{"compound": "pristine W(110)", "system": "Mo(C6H6)2 adsorbed on a full inhibitor layer of acetic acid (bound by AcOH → C2H3O2* + ½ H2; 7.4 per nm²), supercell area of 1.48 nm²", "method": "r²SCAN+rVV10", "shortest C–H distance between the molecule and an inhibitor (C in the molecule, H in the inhibitor) [Å]": 2.81, "z(Mo, precursor) − z(top heavy atom, undisturbed layer) [Å]": 4.8, "net Bader charge of the adsorbed molecule [e]": 0.02}